First-principles data

HSE06 on r²SCAN geometries predicts that an In atom (bonded to 6 O; 3.86 Å from the defect) at interstitial H (charge -1; as a hydroxyl; nearest metals In at 2.6 Å, In at 2.7 Å, In at 2.8 Å, In at 2.9 Å and In at 3.1 Å) in a-InGaO (In:Ga = 3:1) (remark: such values missed their lab check, which had only other elements; a learned potential made the glass; it may ionize in a larger cell; metals trap two of the electrons, and in HSE06 such forms are almost never as stable as charge +1) has a nuclear quadrupole interaction constant C_Q(¹¹⁵In) of 229 MHz.
r2SCAN gives an In atom (bonded to 6 O at 2.06 to 2.60 Å) in low-density a-InGaZnO₄ model with ρ = 5.53 g·cm⁻³ (quenched, defect-free, sample ID 2) (remark: such values missed their lab check, which had only other elements; a learned potential made the glass) a nuclear quadrupole interaction constant C_Q(¹¹⁵In) of -167 MHz and an EFG asymmetry parameter η of 0.57.